First-principles data

Sr2YTaO6 (Amm2) (on the lattice of Sr2ScTaO6) was studied in PBE (remark: doubtful), where its conduction-band effective mass equals 0.53 m₀.